Computed values

- zincblende Si0.5Ge0.5 in F-43m, missing Ge atom (v_Ge), an ordered alloy, charge -2, spin 1, about D2d symmetry, nucleus: Ge with 4 Si at 2.40 to 2.43 Å, 2.43 Å from the atom with the most spin, mean of 8 alike: PBEsol on HSE06 geometries (remark: a lower, rearranged state exists; the state is in doubt; the isotropic part lacks core polarization) isotropic ⁷³Ge hyperfine constant -2.11 MHz, anisotropic ⁷³Ge hyperfine coupling constant b (A∥ = a + 2b) -0.54 MHz
- Ge, Ge vacancy (v_Ge), at the measured lattice, charge -3, spin 1/2, about C1 symmetry, nucleus: Ge with 4 Ge at 2.46 to 2.53 Å, 2.53 Å from the atom with the most spin: r2SCAN on HSE06 geometries (remark: probably depends on the cell's size; sensitive to the k-mesh; rough, as it's sensitive to the k-mesh; the isotropic part lacks core polarization) isotropic ⁷³Ge hyperfine constant -22.0 MHz, anisotropic ⁷³Ge hyperfine coupling constant b (A∥ = a + 2b) -3.03 MHz
- tetragonal GeO2, pair made of the H interstitial and a missing Ge atom (H_i–v_Ge), charge -2, spin 1/2, about Cs symmetry, nucleus: Ge with 6 O at 1.77 to 1.96 Å, 4.34 Å from the atom with the most spin: HSE06 (remark: the isotropic part lacks core polarization) isotropic ⁷³Ge hyperfine constant 1.13 MHz, anisotropic ⁷³Ge hyperfine coupling constant b (A∥ = a + 2b) 0.01 MHz
- alpha-quartz O2Si in P3221, pair made of P incorporated on the Si sublattice and Ge incorporated on the Si sublattice (P_Si–Ge_Si), charge 0, spin 1/2, about C1 symmetry, nucleus: Ge with 4 O at 1.78 to 2.12 Å, part of the defect and with the most spin: DD-PBE0 on HSE06 geometries (remark: this charge is never the stable one; the isotropic part lacks core polarization) isotropic ⁷³Ge hyperfine constant -897 MHz, anisotropic ⁷³Ge hyperfine coupling constant b (A∥ = a + 2b) -16.9 MHz
- Si, pair made of a substitutional Zn dopant and a substitutional Ge dopant (Zn_Si–Ge_Si), charge +1, spin 3/2, about C3v symmetry, nucleus: Ge with 3 Si at 2.39 Å and 1 Zn at 2.49 Å, part of the defect, 2.49 Å from the atom with the most spin: PBEsol on HSE06 geometries (remark: the ground state is unsure; probably depends on the cell's size; sensitive to the k-mesh; the isotropic part lacks core polarization) isotropic ⁷³Ge hyperfine constant -6.00 MHz, anisotropic ⁷³Ge hyperfine coupling constant b (A∥ = a + 2b) -2.95 MHz
- beta-N4Si3, pair made of the O interstitial and Ge incorporated on the Si sublattice (O_i–Ge_Si), charge -1, spin 1/2, about C1 symmetry, nucleus: Ge with 4 N at 1.82 to 1.83 Å, part of the defect, 2.71 Å from the atom with the most spin: PBEsol on HSE06 geometries (remark: this charge is never the stable one; the isotropic part lacks core polarization) isotropic ⁷³Ge hyperfine constant 0.11 MHz, anisotropic ⁷³Ge hyperfine coupling constant b (A∥ = a + 2b) -0.22 MHz